Task: estimate the HSE06 on r2SCAN geometries result for an O atom (bonded to 2 In, 1 Ga and 1 Zn; 3.39 Å from the defect) at interstitial H (charge +1; as a hydroxyl; nearest metals In at 2.5 Å, In at 2.7 Å, In at 2.7 Å, Ga at 2.7 Å and Ga at 2.8 Å) in InGaZnO<sub>4</sub> with an amorphous structure (remark: such values missed their lab check; a learned potential made the glass).
Answer: C_Q (e²qQ/h) of ¹⁷O 1.69 MHz